DFT results

hafnium tin oxide (HfSnO4) (Cmmm, #65), V_Sn×, periodic cell with 24 atoms / PBEsol / total magnetization of the cell: 3.994 μ_B / max. atomic spin moment m_s: 0.612 μ_B
ordered KBr0.5Cl0.5 (P4/mmm, #123), V_Cl×, relative to the pure elements, supercell of 32 atoms / PET-OMat-S+D3(BJ) (machine-learned potential) / defect formation energy: 4.7 eV